Pd2MnIn (Fm-3m), neutral In vacancy
functional: DFT-r2SCAN
change of the net moment by a vacancy: 0.67 μB

KCuSe (P63/mmc), neutral Cu vacancy
functional: DFT-r2SCAN
change of the net moment by a vacancy: 0.00 μB

La5Ir2O12 (C2/m), neutral O vacancy
functional: DFT-r2SCAN
change of the net moment by a vacancy: 0.00 μB

orthorhombic Y2TiO5, neutral Y vacancy
functional: DFT-r2SCAN
change of the net moment by a vacancy: 1 μB

TaNi2TeSe (Pnma), neutral Se vacancy
functional: r²SCAN+rVV10
change of the net moment by a vacancy: 0.00 μB

ZnInAsSe (R3m), neutral Se vacancy
functional: r²SCAN+rVV10
change of the net moment by a vacancy: 0.00 μB

Pb3Si2O7 (R-3c), neutral O vacancy
functional: DFT-r2SCAN
change of the net moment by a vacancy: 0.00 μB

ordered Hg0.25Cd0.75O (Pmn21), neutral O vacancy
functional: DFT-r2SCAN
change of the net moment by a vacancy: 0.00 μB

tetrafluorosilane (SiF4) (I-43m), neutral Si vacancy
functional: r²SCAN+rVV10
change of the net moment by a vacancy: 0.00 μB

Sr4MnTi3O12 (Im-3m), neutral O vacancy
functional: DFT-r2SCAN
change of the net moment by a vacancy: 0.00 μB

Y2MoTe3O12 (Pnma), neutral O vacancy
functional: r²SCAN+rVV10
change of the net moment by a vacancy: 0.00 μB

ScVO3 (Ibca), neutral V vacancy
functional: r²SCAN+U
change of the net moment by a vacancy: -5 μB

CaLu2ZrN4 (Fmm2), neutral N vacancy
functional: DFT-r2SCAN
change of the net moment by a vacancy: 0.00 μB

AgNiPd2O6 (C2/m), neutral O vacancy
functional: DFT-r2SCAN
change of the net moment by a vacancy: 0.00 μB

AlRu2O6 (P321), neutral O vacancy
functional: DFT-r2SCAN
change of the net moment by a vacancy: 1.12 μB

UPtGa (P-62m), neutral U vacancy
functional: DFT-r2SCAN
change of the net moment by a vacancy: 2.63 μB